A (010)-oriented surface of TiNbSi4 [Amm2] (7.1 Å thick layer) was studied in PBE, where its average distance from each atom to its closest neighbor equals 2.477 angstrom, its geometric slab thickness excluding atomic radii equals 5.853 angstrom and its min. internuclear distance equals 2.362 angstrom.
The (100) surface of YSc2InN4 [I-4m2] (11.7 Å film) was studied in PBE, where its average distance from each atom to its closest neighbor equals 2.237 angstrom, its geometric slab thickness excluding atomic radii equals 9.481 angstrom and its min. internuclear distance equals 2.177 angstrom.
A (111)-oriented surface of L12 La3In (8.8 Å thick layer) was studied in PBE, where its average distance from each atom to its closest neighbor equals 3.443 angstrom, its geometric slab thickness excluding atomic radii equals 5.836 angstrom and its min. internuclear distance equals 3.402 angstrom.
A (010)-oriented surface of ordered In0.5Ga0.5N [Pmc2_1] (5.8 Å thick layer) was studied in PBEsol, where its average distance from each atom to its closest neighbor equals 1.953 angstrom, its geometric slab thickness excluding atomic radii equals 3.759 angstrom and its min. internuclear distance equals 1.914 angstrom.
The (100) surface of TiVO4 [I-4m2] (5.7 Å film) was studied in PBE, where its average distance from each atom to its closest neighbor equals 1.846 angstrom, its geometric slab thickness excluding atomic radii equals 4.584 angstrom and its min. internuclear distance equals 1.745 angstrom.
Within PBE, a (11-20)-oriented surface of zinc germanium dinitride (ZnGeN2) [R3m] (8.1 Å thick layer) is found to have an average distance from each atom to its closest neighbor of 1.865 angstrom, a geometric slab thickness excluding atomic radii of 6.997 angstrom and a min. internuclear distance of 1.757 angstrom.
A (10-10)-oriented surface of cobalt monotelluride (CoTe) [P6_3/mmc] (13.3 Å thick layer) was studied in PBEsol, where its average distance from each atom to its closest neighbor equals 2.522 angstrom, its geometric slab thickness excluding atomic radii equals 12.04 angstrom and its min. internuclear distance equals 2.468 angstrom.
A 2D sheet of ordered GeS0.5Se0.5 [Pmc2_1] (3-layer-thick film) was studied in rev-vdW-DF2, where its average distance from each atom to its closest neighbor equals 2.483 angstrom, its thickness between the outermost atoms equals 13.32 angstrom and its avg. interlayer spacing equals 5.354 angstrom.
Within PBEsol, a (010)-oriented surface of calcium acetylide-II [C2/c] (4.1 Å thick layer) is found to have an average distance from each atom to its closest neighbor of 1.648 angstrom, a geometric slab thickness excluding atomic radii of 2.960 angstrom and a min. internuclear distance of 1.259 angstrom.
A (001)-oriented surface of manganese(II) selenide (MnSe) [Fm-3m] (10.2 Å thick layer) was studied in LDA, where its average distance from each atom to its closest neighbor equals 2.488 angstrom, its geometric slab thickness excluding atomic radii equals 7.927 angstrom and its min. internuclear distance equals 2.482 angstrom.
The (100) surface of NbMo [P2/m] (6.5 Å film) was studied in PBEsol, where its average distance from each atom to its closest neighbor equals 2.611 angstrom, its geometric slab thickness excluding atomic radii equals 5.107 angstrom and its min. internuclear distance equals 2.525 angstrom.
A (110)-oriented surface of ordered Sc0.5Al0.5N [P4/mmm] (19.3 Å thick layer) was studied in r²SCAN, where its average distance from each atom to its closest neighbor equals 2.108 angstrom, its geometric slab thickness excluding atomic radii equals 17.33 angstrom and its min. internuclear distance equals 1.973 angstrom.
A (111)-oriented surface of molybdenum (Mo) (6.3 Å thick layer) was studied in PBEsol, where its average distance from each atom to its closest neighbor equals 2.594 angstrom, its geometric slab thickness excluding atomic radii equals 5.020 angstrom and its min. internuclear distance equals 2.510 angstrom.
A 2D sheet of La2TeI2 [R-3m] (2-layer-thick film) was studied in PBE+D3(BJ), where its average distance from each atom to its closest neighbor equals 3.194 angstrom, its thickness between the outermost atoms equals 18.55 angstrom and its avg. interlayer spacing equals 10.88 angstrom.
Within PBEsol, a (100)-oriented surface of ordered GaAs0.8Sb0.2 [Imm2] (8.2 Å thick layer) is found to have an average distance from each atom to its closest neighbor of 2.469 angstrom, a geometric slab thickness excluding atomic radii of 7.085 angstrom and a min. internuclear distance of 2.441 angstrom.
A (11-20)-oriented surface of ordered Mg0.5Zn0.5O [P3m1] (6.6 Å thick layer) was studied in PBE, where its average distance from each atom to its closest neighbor equals 1.925 angstrom, its geometric slab thickness excluding atomic radii equals 4.983 angstrom and its min. internuclear distance equals 1.885 angstrom.
A (110)-oriented surface of YAlSi [Cmcm] (7.5 Å thick layer) was studied in PBE, where its average distance from each atom to its closest neighbor equals 2.694 angstrom, its geometric slab thickness excluding atomic radii equals 6.752 angstrom and its min. internuclear distance equals 2.570 angstrom.
Within PBE+D3(BJ), a 2D sheet of InSbTe3 [R3m] (2-layer-thick film) is found to have an average distance from each atom to its closest neighbor of 2.980 angstrom, a thickness between the outermost atoms of 16.93 angstrom and an avg. interlayer spacing of 9.816 angstrom.
A (010)-oriented surface of ordered CoSi0.25Ge0.75 [Cm] (7.3 Å thick layer) was studied in PBEsol, where its average distance from each atom to its closest neighbor equals 2.271 angstrom, its geometric slab thickness excluding atomic radii equals 6.207 angstrom and its min. internuclear distance equals 2.169 angstrom.
Within PBEsol, the (001) surface of HfZrO4 [P21] (15.6 Å film) is found to have an average distance from each atom to its closest neighbor of 2.047 angstrom, a geometric slab thickness excluding atomic radii of 14.88 angstrom and a min. internuclear distance of 1.918 angstrom.
The (010) surface of KYC4 [C2/m] (3.9 Å film) was studied in PBE, where its average distance from each atom to its closest neighbor equals 1.740 angstrom, its geometric slab thickness excluding atomic radii equals 2.137 angstrom and its min. internuclear distance equals 1.262 angstrom.
A (110)-oriented surface of half-Heusler MnPtSb (6.6 Å thick layer) was studied in PBE, where its average distance from each atom to its closest neighbor equals 2.639 angstrom, its geometric slab thickness excluding atomic radii equals 4.785 angstrom and its min. internuclear distance equals 2.552 angstrom.
Within PBEsol, a 2D sheet of In5GaTe6 is found to have an average distance from each atom to its closest neighbor of 2.747 angstrom, a thickness between the outermost atoms of 5.647 angstrom, a length of lattice vector a of 4.247 angstrom, a lattice constant b of 22.06 angstrom and a mean bond length at the Te site for 3-fold coordination of 2.811 angstrom.
A sheet of Fe2SeTe [P4mm] (1 layer) was studied in rev-vdW-DF2, where its average distance from each atom to its closest neighbor equals 2.432 angstrom, its thickness between the outermost atoms equals 3.467 angstrom and its length of lattice vector a equals 3.533 angstrom.